DFT results

crystal	system	theory	remark	d<sub>TS</sub>(Si–C), reacting atoms [Å]	d<sub>TS</sub>(Zn–O), reacting atoms [Å]	d<sub>TS</sub>(Si–O), reacting atoms [Å]	d<sub>TS</sub>(Zn–C), reacting atoms [Å]
amorphous Al2O3 with 7.2 OH per nm²	reaction O-[C3H9Si]* + ZnEt2 → O-ZnEt* + [C3H9Si]Et (ZnEt2 = diethylzinc) at a full inhibitor layer of (dimethylamino)trimethylsilane (bound by SiMe3(NMe2) + H* → SiC3H9* + C2H7N; 2.7 per nm²), 1.11 nm² cell	r2SCAN+rVV10	one patch of a glass that a learned potential made; the slab has a lower form	2.19	1.89	1.80	2.24